Simulation summary

Formula	Case	Theory	Remark	Energy vs. the AbA Bc stacking [meV per unit cell]	Interlayer separation measured between the facing planes of atoms [Å]	Change in electrostatic potential from the bottom vacuum to the top vacuum [mV]	Wavenumber of the rigid-layer breathing mode [cm-1]	net electron gain of the top layer from the bottom layer [×10¹² cm⁻²]
BP/WSSe heterobilayer (BP above, WSSe ordered S–W–Se bottom to top) in the AbA Ca stacking	registry given bottom first, anions in caps, strained to a shared lattice constant a	r2SCAN+rVV10	not checked against measurements	39.58	3.747	805.2	48.1	-3.81